DFT results

With r2SCAN, we obtain for ZrHfN3 (#12) a net moment of 0.00 μB per atom.